Computed values

Compound & Case & Method & Remark & ¹⁷O quadrupolar coupling constant C_Q [MHz] \\
\hline
low-density a-InGaZnO₄ (ρ = 5.53 g/cm³) & O atom (bonded to 1 In, 1 Ga and 2 Zn; to 1 In, 1 Ga and 1 Zn without the defect; 3.92 Å from the defect) at an O vacancy (charge 0; the missing O was bonded to 3 In and 1 Ga; nearest metals In at 2.2 Å, Ga at 2.2 Å, In at 2.4 Å, In at 2.8 Å and In at 3.0 Å) & LAK on r²SCAN geometries & such values missed their lab check; a learned potential made the glass & 4.44 \\